Simulation summary

formula & space group & system & method & remark & result \\
\hline
Ru$_{2}$ZnGa$_{4}$Ge (ruthenium zinc gallium germanide) & #84 & - & DFT-HSE06 & - & theoretical VBM–CBM gap 0.7 eV \\
Hg$_{3}$CdS$_{4}$ (mercury cadmium sulfide) & #121 & - & r²SCAN+rVV10 & - & average volume per atom 25 Å³ per atom \\
LiNbO$_{2}$ (lithium niobium oxide) & #160 & - & DFT-r2SCAN & - & ρ$_{calc}$ 5.69 g/cm3; E$_{compound}$ − E$_{competing}$ phases 26 meV/atom; cohesive energy 6.00 eV per atom \\
LaY4Te6 & Cmcm & - & r²SCAN+rVV10 & - & average volume per atom 31 Å³ per atom \\
BeGa$_{2}$O$_{4}$ (beryllium gallium oxide) & #82 & - & DFT-HSE06 & - & theoretical min. direct gap 4.78 eV \\
Gd$_{2}$O$_{3}$ (gadolinium oxide) & #167 & (0001) face & DFT-r2SCAN & - & γ$_{surf}$ 1.4 J m⁻² \\
Al1 B1 O3 & #15 & temperature: 300 & Boltzmann equation in r²SCAN & - & κ$_{l}$,avg at T = 300 K (r²SCAN) 33.2 W/(m K); smallest eigenvalue of the κ$_{L}$ tensor at 300 K (r2SCAN-BTE) 27.37 W/(m K); max-to-min anisotropy ratio of the phonon thermal conductivity at 300 K from r²SCAN BTE calculations 1.59; ⟨Γ/ω⟩ (phonon BTE, r2SCAN, 300 K) 0.60 %; fraction of the phonon thermal conductivity carried by interband tunneling at 300 K (r2SCAN BTE) 2.00 % \\
ZrSe$_{3}$ (zirconium selenide) & #11 & - & MPB, on r²SCAN+rVV10 with the gap of HSE06 & the shortest wavelength that was tried & min. wavelength for anomalous dispersion (negative β$_{2}$) in a waveguide 1325 nm \\
F12 Li3 O1 S2 Ta3 & #9 & - & r²SCANh & - & theoretical VBM–CBM gap 4.3 eV \\
InAl$_{4}$As$_{5}$ (indium aluminum arsenide) & #4 & (10$\bar{1}$) face & r²SCAN+rVV10 & - & γ$_{surf}$ 0.8 J m⁻² \\
Pd3CuZn5 & C2/m & (021) surface & DFT-r2SCAN & - & electron work function 4.5 eV \\
GdMgRuB$_{6}$ (gadolinium magnesium ruthenium boride) & #10 & - & DFT-r2SCAN & without scattering by electrons or spins; metallic, and in good metals electrons carry most of the heat; the lattice part leaves out scattering by electrons, so may be too high & lattice thermal conductivity κ$_{a}$ at 300 K from r2SCAN BTE calculations 16.89 W/(m K); lattice thermal cond. κ$_{latt}$ ∥ b (T = 300 K, r2SCAN, Boltzmann eq.) 25.31 W/(m K); κ$_{L}$ along c at 300 K (r2SCAN-BTE) 14.71 W/(m K); Tr(κ$_{L}$)/3 of the isotopically pure material at 300 K (BTE, r2SCAN functional) 21.00 W/(m K); phonon thermal conductivity κ$_{ph}$ in the direction where it is highest, from the Boltzmann equation with r2SCAN at 300 K 25.31 W/(m K) \\